compound & functional & result \\
\hline
cubic ThN(100)/orthorhombic Sr$_2$Sn(100) & r2SCAN+rVV10 & shortest distance across the interface 2.54 angstrom; interface dipole potential step ΔV 0.917 eV \\
fcc Au(100)/cubic Mg$_3$NF$_3$(100) & r2SCAN+rVV10 & shortest distance across the interface 2.39 angstrom; interface dipole potential step ΔV 1.86 eV \\
fcc Ag(111)/columbite MgNb$_2$O$_6$(100) & r2SCAN+rVV10 & shortest distance across the interface 2.63 angstrom; interface dipole potential step ΔV 0.993 eV \\
fcc Cu(111)/orthorhombic YBO$_3$(100) & r2SCAN+rVV10 & shortest distance across the interface 2.07 angstrom; interface dipole potential step ΔV 1.75 eV \\
cubic ScAs(100)/cubic InP(100) & r2SCAN+rVV10 & shortest distance across the interface 2.84 angstrom; interface dipole potential step ΔV -0.266 eV \\
fcc Ag(111)/trigonal Ge$_2$Sb$_2$Te$_5$(0001) & r2SCAN+rVV10 & shortest distance across the interface 2.79 angstrom; interface dipole potential step ΔV 0.351 eV \\
rhombohedral B$_{13}$C$_2$(01$\bar{1}$2)/tetragonal BaSrTi$_2$O$_6$(100) [perovskite (110)] & r2SCAN+rVV10 & shortest distance across the interface 1.41 angstrom; interface dipole potential step ΔV 1.47 eV \\
P21/m MoTe2(001) on I41/a HfGeO4(112) & r2SCAN+rVV10 & shortest distance across the interface 2.87 angstrom; interface dipole potential step ΔV -0.932 eV \\
β-Mo$_2$N(101)/orthorhombic BaSiO$_3$(001) & r2SCAN+rVV10 & shortest distance across the interface 2.04 angstrom; interface dipole potential step ΔV 2.29 eV \\
orthorhombic PtSi(101)/α-GaGeTe(0001) & r2SCAN+rVV10 & shortest distance across the interface 2.72 angstrom; interface dipole potential step ΔV 0.976 eV \\
tetragonal Sn(100)/tetragonal ZnSnAs$_2$(110), fit 3 & r2SCAN+rVV10 & shortest distance across the interface 2.71 angstrom; interface dipole potential step ΔV -0.713 eV \\
Pnma Co2Si(001) on Fm-3m PbSe(110), fit 2 & r2SCAN+rVV10 & shortest distance across the interface 2.23 angstrom; interface dipole potential step ΔV 0.587 eV \\
Fm-3m ZrN(100) on I4/mcm BaTe2(112) & r2SCAN+rVV10 & shortest distance across the interface 3.02 angstrom; interface dipole potential step ΔV -1.06 eV \\
tetragonal BaSrTi$_2$O$_6$(110) [perovskite (100)]/cubic C(100) & r2SCAN+rVV10 & shortest distance across the interface 1.41 angstrom \\
α-Pa(101)/orthorhombic SrCaSi(001) & r2SCAN+rVV10 & shortest distance across the interface 3.09 angstrom; interface dipole potential step ΔV 1.54 eV \\
orthorhombic SiSe$_2$(010)/cubic InP(100) & r2SCAN+rVV10 & shortest distance across the interface 3.15 angstrom \\
δ-NbN(100)/perovskite NdScO$_3$(100) & r2SCAN+rVV10 & shortest distance across the interface 2.05 angstrom; interface dipole potential step ΔV 0.155 eV \\
orthorhombic CrB(010)/orthorhombic Te$_2$SO$_7$(010) & r2SCAN+rVV10 & shortest distance across the interface 1.93 angstrom; interface dipole potential step ΔV -4.13 eV \\
P63/mmc CuS(0001) on P31c Si3N4(10-10) & r2SCAN+rVV10 & shortest distance across the interface 2.00 angstrom; interface dipole potential step ΔV 0.0708 eV \\
hexagonal WC(10$\bar{1}$0)/TaN(10$\bar{1}$0) (P$\bar{6}$m2) & r2SCAN+rVV10 & shortest distance across the interface 2.23 angstrom; interfacial contact potential -0.0443 eV \\
fcc Cu(111)/rhombohedral RbTmO$_2$(0001) & r2SCAN+rVV10 & shortest distance across the interface 3.46 angstrom; interface dipole potential step ΔV 3.34 eV \\
hexagonal TaS$_2$(0001)/trigonal HfSe$_2$(0001) & r2SCAN+rVV10 & shortest distance across the interface 3.39 angstrom; interface dipole potential step ΔV 0.272 eV \\
cubic YIr$_2$(110)/cubic InP(110) & r2SCAN+rVV10 & shortest distance across the interface 2.31 angstrom; interface dipole potential step ΔV 0.117 eV \\
tetragonal WSi$_2$(110)/rhombohedral Al$_2$O$_3$(01$\bar{1}$2), fit 2 & r2SCAN+rVV10 & shortest distance across the interface 1.90 angstrom; interface dipole potential step ΔV 0.845 eV \\
Fd-3m C(111) on Fd-3m Ge(111), fit 2 & r2SCAN+rVV10 & shortest distance across the interface 2.04 angstrom \\
Fm-3m Al(100) on P-4m2 InGaP2(001) [zincblende (100)], fit 3 & r2SCAN+rVV10 & shortest distance across the interface 2.47 angstrom; interface dipole potential step ΔV -0.145 eV \\
orthorhombic Fe$_3$Al$_2$Si$_4$(010)/cubic InAs(110) & r2SCAN+rVV10 & shortest distance across the interface 2.39 angstrom; interface dipole potential step ΔV -0.149 eV \\
R-3m PtCoO2(01-12) on I-42d CdSiAs2(101) & r2SCAN+rVV10 & shortest distance across the interface 2.19 angstrom; interface dipole potential step ΔV 0.536 eV \\
Im-3m Li(110) on P2/c ZnWO4(010) & r2SCAN+rVV10 & shortest distance across the interface 1.81 angstrom; interface dipole potential step ΔV -0.916 eV \\
Fm-3m Al(111) on R-3 La4Ti3O12(0001) & r2SCAN+rVV10 & shortest distance across the interface 1.91 angstrom; interface dipole potential step ΔV 2.05 eV \\
cubic RuAl(110)/β-SiB$_3$(010) & r2SCAN+rVV10 & shortest distance across the interface 2.20 angstrom; interface dipole potential step ΔV 0.837 eV \\
hexagonal Nb$_2$AlC(0001)/orthorhombic GeS(100) & r2SCAN+rVV10 & shortest distance across the interface 2.46 angstrom; interface dipole potential step ΔV 0.947 eV \\